Computed values

With HSE03, we obtain for CuFe2Se4 (Fd-3m, cubic) a net magnetization of 0.3 μ_B/atom.
Calculations on Pb2CoMgO4 (P4/mmm, tetragonal) with r2SCAN meta-GGA yield a net magnetization of 0.1 μ_B/atom.
Calculations on MnFePd3Ni3 (P4mm) (-0.5% biaxial strain in the (001) plane) with r²SCAN+rVV10 yield a net magnetization of 1.3 μ_B/atom.
Calculations on Na3PdNiO4 (Cmcm, orthorhombic) with r2SCAN meta-GGA yield a net magnetization of 0.1 μ_B/atom.
With r2SCAN meta-GGA, we obtain for NaMnAs (P4/nmm) a net magnetization of 0.0 μ_B/atom.
Calculations on Hf2ZrVO8 (Pmm2, orthorhombic) (keeping the Hf2ZrNbO8 lattice) with GGA-PBE yield a net magnetization of 0.1 μ_B/atom.
Calculations on FeNi3Si2 (P-3m1) (on the lattice of PdNi3Si2) with GGA-PBE yield a net magnetization of 0.3 μ_B/atom.
Calculations on CoAg2Cu5 (P3m1, trigonal) (-2.25% [1-100] uniaxial strain) with GGA-PBE yield a net magnetization of 0.2 μ_B/atom.
With r²SCAN+rVV10, we obtain for TiCrO2Cl2 (Pmm2, orthorhombic) a net magnetization of 0.7 μ_B/atom.
Calculations on CdCl2-type cobaltous chloride (-2.25% biaxial strain parallel to (0001)) with r2SCAN meta-GGA yield a net magnetization of 1.0 μ_B/atom.
Calculations on L21 MnNi2Ge (P = 5 GPa) with GGA-PBEsol yield a net magnetization of 0.9 μ_B/atom.
With PBE+U, we obtain for Ca2AsVO6 (Cmc2_1, orthorhombic) a net magnetization of 0.0 μ_B/atom.
Calculations on CdVFeO4 (Pnma, orthorhombic) with r2SCAN meta-GGA yield a net magnetization of 0.0 μ_B/atom.
With DFT-LDA, we obtain for TiNb3Co4 (P4/mmm, tetragonal) (+2% biaxial strain parallel to (001)) a net magnetization of 0.0 μ_B/atom.
Calculations on MnGeTe2 (Pmmm, orthorhombic) with rSCAN yield a net magnetization of 0.0 μ_B/atom.
Calculations on BaSrMgReO6 (F-43m, cubic) with LAK yield a net magnetization of 0.1 μ_B/atom.